Calculated properties

AgF₁₂Ta₂ (No. 2) was studied in rVV10 (remark: without LO-TO splitting), where its top zone-centre optical mode equals 693 cm-1. Within DFT-r2SCAN, C₂Mg (No. 136) (ε_biax = +0.8% in the (110) plane) is found to have a min. optical phonon freq. at Γ (imag. as negative) of -120.3 cm-1, a one-third of the trace of the high-frequency dielectric tensor of 3.883 and a direction-averaged n(0) of 1.970. Within r2SCAN+SOC, Rb2PdF5 (P4/mmm) (+2.4% biaxial strain in the (100) plane, other dimensions held) is found to have an electronic DOS in a window of about ±0.2 eV centered on the Fermi energy of 0.074 states/eV per atom, an energy difference ΔE with respect to the unstrained lattice of 5.709 meV per atom and an avg. in-plane stress (+ = tension) of 1.839 GPa. AuNi₂Sn (No. 225) was studied in GAM, where its bulk elastic modulus equals 130 GPa. Within PET-OMAD-S (machine-learned potential), Cd2Si2P3As (C2) is found to have a G_Hill of 36.86 GPa, a Young's modulus E in the Hill approximation of 95.36 GPa, a ν_VRH of 0.294, a polycrystalline P-wave velocity of 5.404 km s⁻¹, a vt (polycrystal) of 2.920 km s⁻¹ and a Debye temperature from elastic wave velocities of 348.7 K. Within DFT-PBEsol, AsO₄Rb₃ (No. 173) is found to have an E_f of -1.67 eV per atom. Measurements on AsO4Rb3 (phase not stated) find a formation enthalpy of -1669 kJ/mol (single crystal, 298.15 K). Within DFT-HSE06, N₂PtY₂ (No. 139) (remark: doubtful) is found to have a computed band gap Eg of 0.29 eV. Within r2SCANh, AgSe₂Y (No. 156) (lattice parameters set to YAgS₂ values) is found to have a computed lowest direct band-gap energy E_dir of 3.029 eV.